Simulation summary

At the harmonic transition-state theory on RPBE//rev-vdW-DF2 level, the reaction Ru(EtCp)* + H* → Ru* + EtCpH* on Ru(0001) (EtCpH: 1-ethylcyclopentadiene) (remark: the saddle has no imaginary mode on a rigid slab; the saddle is only one stage's, and another may be higher; DFT didn't follow the whole path) shows a log10(kf/s⁻¹) at 200 °C, per site at unit coverages of -13.4, a log10(kf/s⁻¹) at 300 °C, per site at unit coverages of -9.1, a log10(kf/s⁻¹) at 400 °C, per site at unit coverages of -6.0 and a log10 of the reverse rate constant in s⁻¹ at 300 °C, per site at unit coverages of 4.7. According to r2SCAN+rVV10, a gain peak (mostly the As-H stretch of AsH2 bonded to Ge; the lower in wavenumber of 2 such) in the infrared difference spectrum (after less before, reacting groups only, field normal to the surface, 20 cm-1 line width) of the step AsH3(g) → AsH2* + H* (at neighbouring atoms of two dimers in one row (bare Ge and bare Ge)) on clean, 2×1-reconstructed (001) face of silicon (2.4 nm² supercell) (remark: not checked against measurements; this method's intensities are noisy on Si and Ge, and weak ones by twofold or more; the product may have lower forms) has an increase in infrared intensity per cell (equivalent single line of the same height) of 1.6 km/mol. According to ωB97M-V/SMD//B3LYP-D4 with no outer waters, the aqueous conversion of [Ti(C5H7NO4)(OH)2(H2O)] (distorted octahedral, singlet, ligand bound by 1 amine N and 2 carboxyl O) to [TiO(C5H8NO4)(OH)(H2O)2] (trigonal bipyramidal, singlet, ligand bound by 1 carboxyl O, protonated at amine N) (balanced by liquid water; ligand, in any protonation state: L-glutamate) (remark: not checked against measurements) has a standard Gibbs free energy change at 25 °C of 24.6 kJ/mol. At the r2SCAN-D4//ωB97X-D3(BJ) level, the gas-phase dissociative ionization e⁻ + AlBr3(thf) → AlBr2(thf) + Br⁺ + 2 e⁻ (thf: tetrahydrofuran) (remark: not checked against measurements) shows a thermochemical threshold at 0 K of 16.32 eV.